Simulation summary

At the PBEsol level, LiRhS2 in P-3m1 shows a formation energy of -0.88 eV per atom.
At the vdW-DF-cx level, MoCu in Amm2 (remark: doubtful: it includes the strain energy of another functional's geometry) shows a formation energy of 0.28 eV per atom.
According to HSE06, Au2In3Ag in R3m (remark: doubtful: it includes the strain energy of another functional's geometry) has a formation energy of -0.20 eV per atom.
At the r²SCAN+D3(BJ)-ATM level, CsAuCdSe2 in Cmme (remark: doubtful: it includes the strain energy of another functional's geometry) shows a formation energy of -0.85 eV per atom.
At the rev-vdW-DF2 level, MgGeAs2 in Pna2_1 (remark: doubtful: it includes the strain energy of another functional's geometry) shows a formation energy of -0.25 eV per atom.
At the SevenNet-l3i5 (machine-learned potential) level, CoRh2Ni in I-4m2 shows a formation energy of 0.07 eV per atom.
According to PET-OMat-S (machine-learned potential), W2Nb in Cmmm has a formation energy of -0.04 eV per atom.
According to PBEsol+D3, ordered Sr3As1.5P0.5 in Cm (remark: doubtful: it includes the strain energy of another functional's geometry) has a formation energy of -1.13 eV per atom.
According to PBEsol, In4Al3N2Sb5 in R3m has a formation energy of 0.15 eV per atom.
At the r2SCAN level, Pb6SSe3Te2 in C2/m shows a formation energy of -0.60 eV per atom.
At the PET-OMat-S (machine-learned potential) level, V2MnFeRu4 in I4/mmm shows a formation energy of -0.11 eV per atom.
At the vdW-DF-C09 level, IrPt3 in Pmmm shows a formation energy of 0.06 eV per atom.
At the r2SCAN level, Cu2Ga2S3Se in Cm (remark: doubtful: it includes the strain energy of another functional's geometry) shows a formation energy of -0.50 eV per atom.
According to rSCAN, Rb2TaSBr5 in I4mm (remark: doubtful: it includes the strain energy of another functional's geometry) has a formation energy of -1.62 eV per atom.
In experiments on SiO2 (α-quartz, P3121), the formation enthalpy is -911 kJ/mol (298 K). According to vdW-DF-C09, SiO2 in I-4 (remark: doubtful: it includes the strain energy of another functional's geometry) has a formation energy of -2.70 eV per atom.
According to r²SCAN+D3(BJ)-ATM, BaCaLaNbO6 in I-4 has a formation energy of -3.27 eV per atom.
According to r2SCAN, Zr3N4 in C2/m has a formation energy of -1.85 eV per atom.
At the GAM level, Ba2Pd2TeSe in C2/m shows a formation energy of -0.98 eV per atom.
At the r2SCAN level, Cu4SiGeTe6 in Cm shows a formation energy of -0.11 eV per atom.
At the r2SCAN level, In2Se in P-3m1 shows a formation energy of -0.39 eV per atom.
As measured, AgInTe2 (I-42d) has a formation enthalpy of -123 kJ/mol. At the PBEsol level, AgInTe2 in R3m shows a formation energy of -0.17 eV per atom.
According to vdW-DF2, La3H2FCl6 in Cm has a formation energy of -2.50 eV per atom.
According to rVV10, Bi2OS2 in P4/nmm has a formation energy of -0.83 eV per atom.
According to optB88-vdW, Cs4OBrI in I4mm has a formation energy of -1.87 eV per atom.